DFT results

At the MACE-MPA-0 (machine-learned potential) level, a neutral H interstitial (H<sub>i</sub>) in tetragonal IrRh<sub>4</sub>Al<sub>5</sub> in P4/mmm (40-atom cell, from the pure elements) shows a formation energy of 0.96 eV. According to DFT (r2SCAN), a Te-for-Se substitution (Te<sub>Se</sub>) (site 2 of 2) in rhombohedral SnSSe in R3m (1 in 8) has a unit-cell parameter a of 7.621 angstrom, a c of 18.60 angstrom, an average distance from the dopant site to its 3 nearest neighbors of 2.883 angstrom and a ΔV/V (per-atom volumes) of 1.839 %. According to DFT (r2SCAN), a monoclinic Hf<sub>2</sub>NiP(010) slab in P2<sub>1</sub>/m (3.6 Å film) has an average DOS within approximately ±0.2 eV of the Fermi level of 1.002 states/eV per atom. At the DFT (r2SCAN) level, a tetragonal Ta<sub>3</sub>Al<sub>2</sub>(100) slab in P4/mbm (6.9 Å film) shows an electron work function of 4.32 eV. According to PET-OMat-S (machine-learned potential), monoclinic Mg<sub>3</sub>Y<sub>3</sub>LuCo<sub>2</sub> in Pm has a K<sub>0</sub> of 47 GPa. According to PBEsol+DMFT, a monoclinic FeIr<sub>2</sub>Ni<sub>8</sub>(110) slab in C2/m (3.4 Å film) has a calculated band gap of 0.00 eV. According to r²SCAN+SOC, the (11-20) surface of SrTe in P63/mmc (11.5 Å film) (remark: doubtful: it includes the strain energy of another functional's geometry) has a surface energy of 0.60 J/m2. According to DFT (r2SCAN), a monoclinic RhNbO<sub>4</sub>(001) slab in P2/c (10.2 Å film) has a VBM depth below vacuum of 6.12 eV.